Q: What does r2SCAN with HSE06 band edges give for CuAu-ordered GaAlAs2 [P-4m2]?
A: The p-type doping limit above the VBM is -0.49 eV and the E<sub>C</sub> − E<sub>F</sub> at the n-type dopability limit is -0.28 eV.

Task: estimate the r2SCAN with HSE06 band edges result for Na4CdU3N8 [R-3m] (remark: only lower bounds; Its two limits cross in one growth, so at every Fermi level some native defect's formation energy is below zero, and by these energies the crystal would disorder or decompose in that growth).
Answer: p-type doping limit above the VBM 1.32 eV and E<sub>C</sub> − E<sub>F</sub> at the n-type dopability limit 1.74 eV

Q: What does r2SCAN+rVV10 with HSE06 band edges give for TaI<sub>2</sub>Cl<sub>3</sub> [P-1] (remark: only lower bounds)?
A: The p-type doping limit above the VBM is 0.32 eV and the E<sub>C</sub> − E<sub>F</sub> at the n-type dopability limit is -1.12 eV.

Q: What does r2SCAN with HSE06 band edges give for lead zirconate titanate 50/50 [P4mm] (remark: only lower bounds)?
A: The p-type doping limit above the VBM is 0.94 eV and the E<sub>C</sub> − E<sub>F</sub> at the n-type dopability limit is 0.91 eV.

Task: estimate the r2SCAN with HSE06 band edges result for Ba<sub>2</sub>ZrTiO<sub>6</sub> [Fm-3m] (remark: only lower bounds).
Answer: p-type doping limit above the VBM 0.87 eV and E<sub>C</sub> − E<sub>F</sub> at the n-type dopability limit -0.52 eV

Q: What does r2SCAN with HSE06 band edges give for K<sub>2</sub>Zr(BO<sub>3</sub>)<sub>2</sub> [R-3m] (remark: only lower bounds)?
A: The p-type doping limit above the VBM is 0.09 eV and the E<sub>C</sub> − E<sub>F</sub> at the n-type dopability limit is 0.22 eV.

Task: estimate the r2SCAN with HSE06 band edges result for xenotime YPO4 [I41/amd] (remark: only lower bounds).
Answer: p-type doping limit above the VBM 0.72 eV and E<sub>C</sub> − E<sub>F</sub> at the n-type dopability limit 1.73 eV

Task: estimate the r2SCAN with HSE06 band edges result for cadmium orthoarsenate [P2<sub>1</sub>/c].
Answer: p-type doping limit above the VBM 1.80 eV and E<sub>C</sub> − E<sub>F</sub> at the n-type dopability limit -0.43 eV

Task: estimate the r2SCAN with HSE06 band edges result for tristrontium tungstate [R-3] (remark: only lower bounds).
Answer: p-type doping limit above the VBM 1.12 eV and E<sub>C</sub> − E<sub>F</sub> at the n-type dopability limit 0.08 eV

Q: What does r2SCAN+rVV10 with HSE06 band edges give for zinc-blende indium monoantimonide [F-43m]?
A: The p-type doping limit above the VBM is -0.76 eV and the E<sub>C</sub> − E<sub>F</sub> at the n-type dopability limit is -0.76 eV.

Q: What does r2SCAN+rVV10 with HSE06 band edges give for stannite Ag<sub>2</sub>CdGeSe<sub>4</sub>?
A: The p-type doping limit above the VBM is 0.17 eV and the E<sub>C</sub> − E<sub>F</sub> at the n-type dopability limit is 0.10 eV.

Q: What does r2SCAN with HSE06 band edges give for Mg<sub>2</sub>CdZnS<sub>4</sub> [I-42m]?
A: The p-type doping limit above the VBM is 0.24 eV and the E<sub>C</sub> − E<sub>F</sub> at the n-type dopability limit is -0.18 eV.

Q: What does r2SCAN+rVV10 with HSE06 band edges give for Sb4(P2Se6)3 [P21/c]?
A: The p-type doping limit above the VBM is 0.54 eV.

Task: estimate the r2SCAN+rVV10 with HSE06 band edges result for Ag2CdSiTeSe3 [Cm].
Answer: p-type doping limit above the VBM 0.05 eV and E<sub>C</sub> − E<sub>F</sub> at the n-type dopability limit 0.55 eV

Task: estimate the r2SCAN with HSE06 band edges result for LaOS [Cmce] (remark: only lower bounds).
Answer: p-type doping limit above the VBM -0.66 eV and E<sub>C</sub> − E<sub>F</sub> at the n-type dopability limit 0.91 eV

Task: estimate the r2SCAN+rVV10 with HSE06 band edges result for Cd2TeSe [P-4m2].
Answer: p-type doping limit above the VBM -0.19 eV and E<sub>C</sub> − E<sub>F</sub> at the n-type dopability limit -0.69 eV

Task: estimate the r2SCAN+rVV10 with HSE06 band edges result for Sr5P8 [C2/m].
Answer: p-type doping limit above the VBM -0.10 eV and E<sub>C</sub> − E<sub>F</sub> at the n-type dopability limit -0.09 eV

Q: What does r2SCAN with HSE06 band edges give for Cu2Ga2Se3S [C2]?
A: The p-type doping limit above the VBM is -0.28 eV and the E<sub>C</sub> − E<sub>F</sub> at the n-type dopability limit is 0.51 eV.

Task: estimate the r2SCAN with HSE06 band edges result for ScInF4 [C2/c].
Answer: p-type doping limit above the VBM 0.89 eV and E<sub>C</sub> − E<sub>F</sub> at the n-type dopability limit 1.99 eV

Q: What does r2SCAN with HSE06 band edges give for CuPt-ordered InGaP2 [R3m]?
A: The p-type doping limit above the VBM is -0.49 eV and the E<sub>C</sub> − E<sub>F</sub> at the n-type dopability limit is -0.53 eV.

Q: What does r2SCAN+rVV10 with HSE06 band edges give for Al2Se3 [Cc] (remark: only lower bounds)?
A: The p-type doping limit above the VBM is 0.00 eV and the E<sub>C</sub> − E<sub>F</sub> at the n-type dopability limit is -0.03 eV.

Q: What does r2SCAN+rVV10 with HSE06 band edges give for K<sub>4</sub>BeP<sub>2</sub> [R-3m]?
A: The p-type doping limit above the VBM is 0.91 eV and the E<sub>C</sub> − E<sub>F</sub> at the n-type dopability limit is -0.65 eV.

Task: estimate the r2SCAN+rVV10 with HSE06 band edges result for C<sub>16</sub>H<sub>17</sub>N<sub>3</sub>O<sub>4</sub> [P-1] (remark: Its two limits cross in one growth, so at every Fermi level some native defect's formation energy is below zero, and by these energies the crystal would disorder or decompose in that growth).
Answer: p-type doping limit above the VBM 2.00 eV and E<sub>C</sub> − E<sub>F</sub> at the n-type dopability limit 3.09 eV

Q: What does r2SCAN with HSE06 band edges give for CaSnF6 [R-3] (remark: only lower bounds)?
A: The p-type doping limit above the VBM is 1.10 eV and the E<sub>C</sub> − E<sub>F</sub> at the n-type dopability limit is 1.09 eV.